Q: What does r2SCAN+rVV10 give for BiHfKS4 (Pmma)?
A: The enthalpy of formation is -1.31 eV atom⁻¹.

Q: What does DFT (PBEsol) give for Al7Zn (Fm-3m)?
A: The theoretical density is 3.31 g/cm^3 and the density of states at the Fermi energy is 0.31 per eV per atom.

Task: estimate the hybrid DFT (HSE06) result for Cl5S2Sb3 (I-43m).
Answer: calculated lowest direct bandgap 2.94 eV

Task: estimate the DD-r2SCANH with spin-orbit coupling result for AuCsMgS2 (Cmme).
Answer: calculated bandgap 3.67 eV

Q: What does PBEsol, at 300 K with vibrations give for Cs3F5Sn (Pm)?
A: The PBEsol volume at room temperature including vibrational effects is 25.83 Å³/atom.

Task: estimate the r2SCAN+rVV10 result for Lu2O5Se (Cc).
Answer: magnetization M 0.00 Bohr magnetons per atom

Q: What does r2SCAN+rVV10 give for Ba2GeO6Tc (Cmmm)?
A: The magnetization M is 0.00 Bohr magnetons per atom.

Task: estimate the r2SCAN+U result for Ba3Ni2O9Os (R3m).
Answer: maximum atomic magnetic moment μ_max 1.68 μB, magnetization 0.23 T, magnitude of the spin polarisation of the Fermi-level density of states 100 % and lowest energy among non-FM spin configurations, referenced to FM 5 meV per magnetic atom